{"compound": "Pb2AlNbO6", "space_group": "Fm-3m, No. 225", "method": "optB88-vdW", "lowest ω_opt(Γ) (< 0 if imaginary) [cm-1]": 41.16}
{"compound": "MgAg2HfSe4", "space_group": "I-4, No. 82", "method": "HSE12s", "lowest ω_opt(Γ) (< 0 if imaginary) [cm-1]": 31.75}